Simulation summary

According to DFT-r2SCAN, tetragonal Sr$_5$In$_3$ (No. 140) has a formation energy per atom of -0.45 eV/atom.